Formula  Symmetry  System  Theory  Remark  Result  measured
ZnAl2SeTe3  P1, no. 1  -  PET-MAD-S 1.6+D3(BJ) (machine-learned potential)  -  G_VRH 23.83 GPa; Hill-averaged Young's modulus 58.95 GPa; Poisson's ratio ν_H in the Hill approximation 0.237; polycrystalline longitudinal sound velocity 3.786 km/s; aggregate shear-wave velocity V_S 2.223 km/s; θ_D from elastic constants 239.9 K  -
CaCdO2  P3121, no. 152  -  HSE  -  m_e* 0.38 m_0  -
zinc-blende GaSb  F-43m  +2.4% shear strain between [001] and [110]  r²SCAN  -  softest optical mode frequency at q = 0 (negative if unstable) 220.0 cm⁻¹  -
Mg4ZnS5  R3m, no. 160  -  r²SCAN  -  m_e* 0.27 m_0  -
SrCuAgSnSSe3  P1, no. 1  -  r²SCAN  -  m_e* 0.33 m_0  -
YZrGe  P4/nmm, no. 129  -  HISS+SOC  -  volume 23.2 Å³ per atom  -
SrSnF6  Fm-3m, no. 225  -  HSE  -  a-axis lattice constant 8.768 Å; density ρ 3.157 g/cm³; ⟨d_NN⟩ 2.024 Å  a = 8.594 Å (ordered ReO3 type, cubic, form listed for 953 K and below)
BaLaCuO4  I4mm, no. 107  +3% isotropic strain within the (001) plane  HSE  doubtful: it relaxed to a cell whose proportions differ from the given one's by over 8%  calculated VBM–CBM gap 0.00 eV  -
BeCd3S4  P-43m  -  r²SCAN  -  density ρ 4.438 g/cm³; ⟨d_NN⟩ 2.300 Å; a-axis lattice constant 5.620 Å; Cd–neighbour distance averaged over the 4 closest atoms 2.540 Å; Be–neighbour distance averaged over the 4 closest atoms 2.155 Å  -
RuCuGa2  P4/mmm  -  AM05  -  formation energy per atom -0.22 eV atom⁻¹  -
Cd5SSeTe3  R3m, no. 160  uniaxial strain ∥ [0001]: +1.6%  Stillinger-Weber (force field)  -  softest optical mode frequency at q = 0 (negative if unstable) 33.14 cm⁻¹  -
HfSn3S8  R-3m, no. 166  -  BLYP  -  formation energy per atom -0.60 eV atom⁻¹  -
InGaS2  R3m, no. 160  -  LDA  -  formation energy per atom -0.64 eV atom⁻¹  -
SnGeSi4  P3m1, no. 156  -  LDA  doubtful: the gap is so narrow that the bands may be crossed or inverted  calculated VBM–CBM gap 0.12 eV  -
lanthanum nitride  P63/mmc, no. 194  in the unit cell of YN  r²SCAN  -  calculated VBM–CBM gap 0.00 eV  -
TaRh2  Cmmm, no. 65  -  LDA  -  N(E) within ~0.2 eV of E_F 0.508 states/eV per atom  -
TlInTeS4  I-4, no. 82  -  r²SCAN  doubtful  directional harmonic mean hole mass ⟨1/m_h*⟩⁻¹ 2.021 m_0  -
Ta3NbAs4Se4  Pm  -  GGA-PBEsol  -  volume 18.8 Å³ per atom  -
Pd3CuIn2  P4/mmm, no. 123  -  GGA-PBEsol  -  volume 15.7 Å³ per atom  -
AlIn3GeO8  Cm, no. 8  -  rVV10  -  calculated minimum vertical band gap 1.480 eV  -
zinc oxide  P42/mnm, no. 136  under uniaxial strain of +2.4% in the [001] direction, other dimensions fixed  GLLB-SC  -  calculated minimum vertical band gap 2.376 eV  unstrained ZnO (P63mc): band gap = 3.35 eV (300 K)
Ti4PdAg  Cmmm  -  GGA-PBEsol  -  calculated VBM–CBM gap 0.00 eV  -
Ba2N2F  C2/c, no. 15  +1% isotropic strain within the (001) plane  PET-MAD-S 1.6 (machine-learned potential)  without LO-TO splitting  highest Γ-point phonon frequency 1302 cm⁻¹  -
NaLiGa2Te4  I-4, no. 82  -  GGA-PBEsol  -  softest optical mode frequency at q = 0 (negative if unstable) 33.32 cm⁻¹; mean electronic dielectric constant ε_∞ 7.121; mean long-wavelength refractive index 2.668  -
PbB2Se4  I422, no. 97  -  LDA  -  formation energy per atom -0.19 eV atom⁻¹  -
VPtO4  I41md  -  r²SCAN  not the ground state  softest optical mode frequency at q = 0 (negative if unstable) 139.4 cm⁻¹  -
Sr2CaZn3  P4/mmm, no. 123  -  HSE  -  calculated VBM–CBM gap 0.00 eV  -
CaY2Zn2Au  I4mm, no. 107  -  HSE  -  volume 23.8 Å³ per atom  -
Pb2MnTeO6  Fm-3m, no. 225  -  GGA-PBEsol  not the ground state  softest optical mode frequency at q = 0 (negative if unstable) -139.9 cm⁻¹  -
TiAlCu2  P4/nmm, no. 129  -  r²SCAN  -  N(E) within ~0.2 eV of E_F 0.552 states/eV per atom  -
Hg2Zn2Se3Te  C2  -  Stillinger-Weber (force field)  -  volume 26.7 Å³ per atom  -
ZnCdSn2P3As  P1, no. 1  -  GGA-PBEsol  without LO-TO splitting  highest Γ-point phonon frequency 336 cm⁻¹  -